| crystal | space group | method | computed E_g^dir (G0W0+SOC) [eV] | computed energy difference between the lowest direct and fundamental quasiparticle gaps (G₀W₀ including spin–orbit coupling) [eV] |
|---|---|---|---|---|
| monoclinic NaSbS2 | C2/c | G0W0 from r²SCAN (with r²SCAN's spin-orbit coupling added) | 1.73 | 0.00 |
| SrPbO2 | #11 | G0W0 from r²SCAN (with r²SCAN's spin-orbit coupling added) | 3.74 | 0.19 |
| RbTl3(TeO3)2 | C2 | G0W0 from r²SCAN (with r²SCAN's spin-orbit coupling added) | 4.11 | 0.14 |
| AgScS2 | C2 | G0W0 from r²SCAN (with r²SCAN's spin-orbit coupling added) | 2.90 | 0.81 |